Simulation summary

Calculations on Mg3V2O8 (space group Cmce) with r2SCAN yield a formation energy of -2.84 eV atom⁻¹. Calculations on Ba2BiRhO5 (space group Cmcm) with r²SCAN+rVV10 yield a formation energy of -1.97 eV atom⁻¹. With r²SCAN+rVV10, we obtain for CaO2 (space group Pnnm) a net magnetic moment μ of 0.00 μB/atom. With r2SCAN, we obtain for Sc2Pd6Be (space group Fm-3m) a net magnetic moment μ of 0.00 μB/atom. Calculations on the Sr4PtBO3N(111) surface (space group P4/nmm) with r²SCAN+rVV10 yield a vacuum work function of 2.09 eV. Calculations on CaAl2Si2-type BaMg2As2 with HSE06 yield a theoretical bandgap energy of 1.67 eV. With r2SCAN, we obtain for the CaYAlO4(001) surface (space group I4mm) (remark: may be polar) a specific surface energy of 1.59 J/m^2. With r²SCAN+rVV10, we obtain for Na2HfTe3 (space group R-3) a theoretical min. direct gap of 1.47 eV. With r2SCAN, we obtain for BaLuHO2 (space group P212121) a formation energy of -2.67 eV atom⁻¹. With r2SCAN, we obtain for Sc2MoC2Cl (space group P63/mmc) a D_calc of 5.02 g/cm3, an energy relative to competing phases of 87 meV atom⁻¹, a cohesive energy of 6.02 eV atom⁻¹ and a N(EF) of 0.30 per eV per atom. With r2SCAN, we obtain for the Ni2In-type Co2Ge(0001) surface (remark: perhaps lowered by a distortion) a specific surface energy of 1.24 J/m^2. Calculations on Li2SrMo6Se6S2 (space group P1) with r²SCAN+rVV10 yield a shear elastic modulus of 34 GPa and a modulus of elasticity of 87 GPa. With r2SCAN, we obtain for the TaI3Br(40-3) surface (space group C2/m) a specific surface energy of 0.04 J/m^2. With r2SCAN, we obtain for Ba31O30(OH)Br (space group I4mm) a volume per atom of 21.5 Å^3/atom. With r²SCAN+rVV10, we obtain for the HoErOs4(10-12) surface (space group P63mc) a specific surface energy of 2.62 J/m^2. With PBEsol, we obtain for IrGe (space group Pnma) a D_calc of 14.26 g/cm3, an energy relative to competing phases of -5 meV atom⁻¹ and a N(EF) of 0.56 per eV per atom. With RPBE, we obtain for the ordered CeGe0.5Si0.5(001) surface (space group P21/m) an energy of nitrogen adsorption with the revised Perdew–Burke–Ernzerhof (RPBE) functional of -1.05 eV. Calculations on CoCrO3 (space group R3c) with r2SCAN yield a formation energy of -1.85 eV atom⁻¹. Calculations on NaCu3Sn2O6 (space group C2/m) with r2SCAN yield a volume per atom of 13.2 Å^3/atom. Calculations on Sc7HfAg4Ga4 (space group P-43m) with r2SCAN yield a volume per atom of 19.3 Å^3/atom. Calculations on Ta2NiAl3 (space group P63/mmc) with r2SCAN yield a bulk elastic modulus of 183 GPa. With r2SCAN, we obtain for K5Cu10Mg2Sb4Se2F7 (space group I4/mmm) a bulk elastic modulus of 65 GPa. Calculations on Sc4TaC4 (space group C2/m) with r2SCAN yield a D_calc of 5.47 g/cm3, an energy relative to competing phases of 14 meV atom⁻¹, a cohesive energy of 6.76 eV atom⁻¹ and a N(EF) of 0.13 per eV per atom. With r2SCAN, we obtain for Hf3Si4AsTe (space group Amm2) an elongation of the Wulff shape of 1 and a largest {hkl} Wulff area fraction of 91 %.